Calculated properties

r²SCAN predicts that CaMnAsF (space group P4/nmm) has a magnetic moment of 0.00 μB per atom.
r2SCAN+U gives Li2CuFeO4 (space group P21/m) a magnetic moment of 0.38 μB per atom.
r²SCAN gives tetragonal Hf₂AlH (space group I4/mcm, no. 140) a magnetic moment of 0.00 μB per atom.
HSE gives trigonal boron trioxide (space group P3₂, no. 145) a magnetic moment of 0.00 μB per atom.
r2SCAN+rVV10 gives Co3Te2Se2 (space group C2/m) a magnetic moment of 0.00 μB per atom.
r²SCAN gives trigonal CaZrTeO₆ (space group P321, no. 150) a magnetic moment of 0.00 μB per atom.
r²SCAN predicts that tetragonal K₂ReCl₄F₂ (space group I4/mmm, no. 139) has a magnetic moment of 0.00 μB per atom.
r²SCAN predicts that Sc2Au2Tl (space group P4/mbm) has a magnetic moment of 0.00 μB per atom.
r²SCAN predicts that orthorhombic Sr₂Fe(CN)₂ (space group Amm2, no. 38) has a magnetic moment of 0.00 μB per atom.
GGA-PBE predicts that tetragonal GeSi₂O₆ (space group I4̄2m, no. 121) has a magnetic moment of 0.00 μB per atom.
r²SCAN gives cubic BeAlB (space group F4̄3m, no. 216) a magnetic moment of 0.00 μB per atom.
r²SCAN predicts that delta-tungsten mononitride has a magnetic moment of 0.00 μB per atom.
r2SCAN+rVV10 gives cubic CsCuCl₂ (space group Pa3̄, no. 205) a magnetic moment of 0.00 μB per atom.
r²SCAN predicts that tetragonal BaAl₂ThO₆ (space group P4/mmm, no. 123) has a magnetic moment of 0.00 μB per atom.
r²SCAN gives monoclinic BaYFe₂O₆ (space group Pc, no. 7) a magnetic moment of 0.40 μB per atom.
r2SCAN+D4 predicts that rhombohedral SbAsF₆ (space group R3m, no. 160) has a magnetic moment of 0.00 μB per atom.